Calculated properties

Pb2ZrTiO6 (PZT 50/50) (space group R3m), interstitial Pt | DD-RSH-CAM + a hydrogenic model with r2SCAN's band mass (remark: a lower state may be missing; spin-orbit coupling matters here, and is left out; less sure for a partly filled d or f shell; this method missed its lab check) | transition level above valence band (+1/0): 4.42 eV | transition level below conduction band (+1/0): 0.00 eV
hydroxyl-terminated monoclinic-phase ZrO2(001) carrying 7.5 bridging OH groups per nm², after 3.7 OH groups per nm² were each replaced by one Cl, surface area of 1.07 nm² per cell | r2SCAN+rVV10 | number of broken back bonds in the cell: 0